amorphous HfO2 film surface with an areal OH density of 6.7/nm², reaction O-H* + HfCp(OMe)3 → O-Hf(C5H5)(OMe)2* + MeOH (HfCp(OMe)3 = (cyclopentadienyl)trimethoxohafnium) at a full inhibitor layer of (dimethylamino)trimethylsilane (bound by SiMe3(NMe2) + H* → SiC3H9* + C2H7N; 2.5 per nm²), less one molecule per cell,, cell footprint 1.19 nm², gas pressure set to 10 Pa by transition-state theory on rev-vdW-DF2//r2SCAN+rVV10 (remark: not checked against measurements; one patch of a glass that a learned potential made; with estimated vibrations) => log10 of the net rate per site in s⁻¹ at 150 °C, ignoring competing reactions -3.2, log10 of the net rate per site in s⁻¹ at 250 °C, ignoring competing reactions -3.2, log10 of the net rate per site in s⁻¹ at 350 °C, ignoring competing reactions -3.5
W (110), bare, MoCl5 adsorbed on a full inhibitor layer of aniline (bound by aniline → C6H6N* + ½ H2; 2.7 per nm²), surface cell area 1.48 nm² by r2SCAN+rVV10 (remark: not checked against measurements; the inhibitors move aside, over an unknown barrier) => adsorption energy for molecular (undissociated) adsorption, negative if favourable -3.64 eV
amorphous SiO2 film surface with an areal OH density of 4.1/nm², reaction Mo(CO)6 → Mo(CO)5* + CO at a full inhibitor layer of (dimethylamino)dimethyl(octyl)silane (bound by SiMe2(nOct)(NMe2) + H* → SiC10H23* + C2H7N; 2.8 per nm²), less one molecule per cell,, cell footprint 1.45 nm², gas pressure set to 10 Pa by transition-state theory on r2SCAN+rVV10 (remark: not checked against measurements; one patch of a glass that a learned potential made; the reference layer relaxed to a lower form; the slab has a lower form; with estimated vibrations) => decadic logarithm of the rate constant for release of the gaseous product from the surface in s⁻¹ at 250 °C 12.9, log10 of the reaction probability per impingement at T = 250 °C -14.9
TiN(100) (clean surface), reaction AlH3(NMe3) → AlH3* + NMe3* (AlH3(NMe3) = trihydrido(trimethylamine)aluminium), cell footprint 1.16 nm², gas pressure set to 10 Pa by transition-state theory on rev-vdW-DF2//r2SCAN+rVV10 (remark: this method missed its lab check on sticking probabilities; a lower path may exist; its electronic state is in doubt; the product can fall back, so it assumes a further step that takes 1 s; the saddle may be that of another motion) => log10 of the net rate per site in s⁻¹ at 150 °C, ignoring competing reactions 2.2, log10 of the net rate per site in s⁻¹ at 250 °C, ignoring competing reactions 1.7, log10 of the net rate per site in s⁻¹ at 350 °C, ignoring competing reactions 1.2, log10 of the net rate per site in s⁻¹ at 450 °C, ignoring competing reactions -0.3
Ru (10-10), bare, reaction Hf(NMe2)4 → C8H23HfN4* + H* (by C-H scission; Hf(NMe2)4 = tetrakis(dimethylamido)hafnium) at a full inhibitor layer of aniline (bound by aniline → C6H6N* + ½ H2; 3.3 per nm²), less one molecule per cell,, cell footprint 0.92 nm², gas pressure set to 10 Pa by transition-state theory on optB88-vdW//r2SCAN+rVV10 (remark: not checked against measurements; assumes that the H is carried off; crowded by its periodic images; its electronic state is in doubt; r2SCAN+rVV10's magnetism here may be an artefact; with estimated vibrations) => log10 of the net rate per site in s⁻¹ at 150 °C, ignoring competing reactions -0.5, log10 of the net rate per site in s⁻¹ at 250 °C, ignoring competing reactions -1.0, log10 of the net rate per site in s⁻¹ at 350 °C, ignoring competing reactions -1.9